First-principles data

Sc2TeO6 (P321) by a fit to the RPA's screening (on r²SCAN's bands) => range-separation parameter of the model dielectric function 1.43 Å⁻¹